crystal  space group  case  functional  result  expt.
ordered Ta0.5Nb0.5C  Imma  -  LDA  electronic density of states near the Fermi level (within about 0.4 eV) 0.333 states/eV per atom; total-energy difference E − E(ordered P4/mmm) -0.492 meV/atom  -
Fe2MnNi9  P-3m1  +0.75% uniaxial strain along [1-100]  PBEsol  electronic density of states near the Fermi level (within about 0.4 eV) 0.844 states/eV per atom; degree of spin polarisation around E_F -35.02 %; max. atomic spin moment m_s 3.188 Bohr magnetons; strain energy E_s 0.547 meV/atom; uniaxial stress (tension positive) 2.179 GPa  -
YBa2Cu3O7  Pmmm  +3% uniaxial strain along [100]  r2SCAN  electronic density of states near the Fermi level (within about 0.4 eV) 0.297 states/eV per atom; uniaxial stress (tension positive) 4.321 GPa  -
NbV3S8  C2/m  -  PBEsol  electronic density of states near the Fermi level (within about 0.4 eV) 0.600 states/eV per atom; degree of spin polarisation around E_F 23.71 %; max. atomic spin moment m_s 0.959 Bohr magnetons  -
ordered VTa0.5Nb0.5O4  Pm  spins ferromagnetic  PBE  electronic density of states near the Fermi level (within about 0.4 eV) 0.429 states/eV per atom; degree of spin polarisation around E_F 64.26 %; max. atomic spin moment m_s 1.203 Bohr magnetons  -
Fe2MnNi5Pt4  Pmm2  +1% biaxial strain in the (100) plane  LDA  electronic density of states near the Fermi level (within about 0.4 eV) 1.013 states/eV per atom; degree of spin polarisation around E_F -23.12 %; max. atomic spin moment m_s 3.178 Bohr magnetons; strain energy E_s 2.128 meV/atom; average in-plane stress (σ_xx + σ_yy)/2 (tensile > 0) 2.716 GPa  -
CrN  I4/mmm  -2.4% uniaxial strain along [110]  revPBE  electronic density of states near the Fermi level (within about 0.4 eV) 0.490 states/eV per atom; max. atomic spin moment m_s 2.397 Bohr magnetons  unstrained CrN (phase not stated): ordered moment 2.36 μB (for Cr, 4.2 K, low-temperature distorted phase, neutron diffraction)
FeIr2NbO8  Imm2  -  LAK  electronic density of states near the Fermi level (within about 0.4 eV) 0.265 states/eV per atom; max. atomic spin moment m_s 1.069 Bohr magnetons  -
O6PbRe2  R-3m  -2.4% uniaxial strain along [0001]  r2SCAN  electronic density of states near the Fermi level (within about 0.4 eV) 0.382 states/eV per atom  -
CrHf2N4Ti  P2/m  +0.5% biaxial strain in the (100) plane  PBE  electronic density of states near the Fermi level (within about 0.4 eV) 0.421 states/eV per atom; max. atomic spin moment m_s 1.726 Bohr magnetons; strain energy E_s 0.752 meV/atom; average in-plane stress (σ_xx + σ_yy)/2 (tensile > 0) 2.320 GPa  -
Cd2Hf  P63/mmc  -1% biaxial strain in the (0001) plane  PBE  electronic density of states near the Fermi level (within about 0.4 eV) 0.953 states/eV per atom; strain energy E_s 2.094 meV/atom; average in-plane stress (σ_xx + σ_yy)/2 (tensile > 0) -1.791 GPa  -
InSb6Sc2Y3  P3m1  -  r2SCAN  electronic density of states near the Fermi level (within about 0.4 eV) 0.279 states/eV per atom; Hill-averaged shear modulus G_H 30.68 GPa; modulus of elasticity (Hill average) 79.22 GPa; elastic stiffness constant C11 106.2 GPa; elastic stiffness constant C12 36.49 GPa; elastic stiffness constant C13 46.37 GPa  -